Calculated properties

Calculations on the (001) face of TiO$_2$ (titanium oxide) (No. 62) (slab thickness = 13.5 Å) with DFT (PBEsol) yield an average nearest-neighbour interatomic distance of 1.834 Å, a geometric slab thickness excluding atomic radii of 12.28 Å and a separation of the closest pair of atoms of 1.775 Å.
With PBE+D3, we obtain for the (11$\bar{2}$0) Si$_2$GeSn surface (No. 160) (film thickness: 10.3 Å, termination: H) a calculated band gap of 1.08 eV.
With r2SCAN meta-GGA, we obtain for Zr substituting for Sc in Na3ScCl6 (P21/c) (1 in 4) (remark: doubtful: it includes the strain energy of another functional's geometry) a substitutional energy of 2.03 eV.
Calculations on the (101) defect stannite ZnGa$_2$S$_4$ surface (slab thickness = 4.7 Å) with DFT (PBEsol) yield a surface energy of 0.63 J/m2.